According to r2SCAN, RhCo3 (Fm-3m, cubic) has a compression modulus of 208 GPa.

According to r2SCAN, the (0 3 1) surface of CoTa2B2 (Immm, orthorhombic) has an E_surf of 3.49 J/m^2.

At the r2SCAN+rVV10 level, AgMg3Sb3 (P3m1, trigonal) shows a formation energy of -0.32 eV atom⁻¹.

At the HSE06 level, NaMn6O12P (I4_1/acd, tetragonal) shows a largest atomic magnetic moment of 3.39 μ_B, a net magnetization of 1.35 T and a magnetic energy difference ΔE = E_other − EFM (lowest-energy other order) of 13 meV per magnetic atom.

According to r2SCAN+rVV10, FeMnSe2I (C2/m, monoclinic) has a formation energy of -0.55 eV atom⁻¹.

At the r2SCAN level, Ag4Ba2O3 (Immm, orthorhombic) shows an atomic volume of 18.4 Å³ per atom.

At the r2SCAN+rVV10 level, Ti3NbP5 (C2/c) shows a formation energy of -0.98 eV atom⁻¹.

According to r2SCAN, strontium acetylide (P2, monoclinic) has a calculated energy band gap of 0.37 eV.